With r²SCAN, we obtain for GdLiO₂ (Pnma) a maximum on-site magnetic moment of 6.83 μB, a spontaneous magnetization of 0.00 T and an energy gain of the FM state over the most stable alternative spin configuration of -3 meV per magnetic atom.

Calculations on Ca2Ni7 (R-3m) with r²SCAN (remark: the magnetic order is undecided) yield a maximum on-site magnetic moment of 0.61 μB, a spontaneous magnetization of 0.28 T, a magnitude of the spin polarization at the Fermi level of 56 % and an energy gain of the FM state over the most stable alternative spin configuration of 4 meV per magnetic atom.

Calculations on Sr2IrO5 (Pnma) with r2SCAN+rVV10 yield a maximum on-site magnetic moment of 1.02 μB, a spontaneous magnetization of 0.00 T and an energy gain of the FM state over the most stable alternative spin configuration of -56 meV per magnetic atom.

With r2SCAN+U, we obtain for Fe₃Li₄Ni₃O₁₆W₂ (Cm) a maximum on-site magnetic moment of 3.89 μB, a spontaneous magnetization of 0.16 T and an energy gain of the FM state over the most stable alternative spin configuration of -18 meV per magnetic atom.

With r²SCAN, we obtain for Nb₁₃Ti₃ (Pm3̄m) a maximum on-site magnetic moment of 0.59 μB, a spontaneous magnetization of 0.14 T, a magnitude of the spin polarization at the Fermi level of 5 % and an energy gain of the FM state over the most stable alternative spin configuration of 5 meV per magnetic atom.

When Co5Y (P6/mmm) is measured, the ordered moment is 1.77 μB (CaCu5 type, for Co, 2c site, neutron diffraction) and the saturation magnetisation is 1.095 T (CaCu5 type). With r²SCAN, we obtain for CaCu5-type Co₅Y a maximum on-site magnetic moment of 1.86 μB, a spontaneous magnetization of 1.12 T and a magnitude of the spin polarization at the Fermi level of 80 %.

With r2SCANh, we obtain for Ni5ZrO4(BO3)2 (Pnma) a maximum on-site magnetic moment of 1.69 μB, a spontaneous magnetization of 0.00 T and an energy gain of the FM state over the most stable alternative spin configuration of -17 meV per magnetic atom.

With r²SCAN, we obtain for CdMn₂O₄ (cadmium manganite) (I4₁/amd) a maximum on-site magnetic moment of 3.25 μB, a spontaneous magnetization of 0.00 T and an energy gain of the FM state over the most stable alternative spin configuration of -61 meV per magnetic atom.

Experiment gives CrVO4 (Cmcm) an ordered moment of 2.1 μB (for Cr, 4.2 K). With r2SCAN+U, we obtain for α-MnMoO4-type chromium(III) vanadate a maximum on-site magnetic moment of 2.34 μB, a spontaneous magnetization of 0.00 T and an energy gain of the FM state over the most stable alternative spin configuration of -3 meV per magnetic atom.

With r²SCAN, we obtain for fcc titanium (remark: the magnetic order is undecided) a maximum on-site magnetic moment of 0.37 μB, a spontaneous magnetization of 0.00 T, a magnitude of the spin polarization at the Fermi level of 0.00 % and an energy gain of the FM state over the most stable alternative spin configuration of -1 meV per magnetic atom.

With r²SCAN, we obtain for As₃Ba₄ (I4̄3d) a maximum on-site magnetic moment of 0.09 μB, a spontaneous magnetization of 0.02 T and a magnitude of the spin polarization at the Fermi level of 23 %.

With r²SCAN, we obtain for Mn₄O₈Sr (I4/m) a maximum on-site magnetic moment of 2.91 μB, a spontaneous magnetization of 0.00 T, a magnitude of the spin polarization at the Fermi level of 0.00 % and an energy gain of the FM state over the most stable alternative spin configuration of -12 meV per magnetic atom.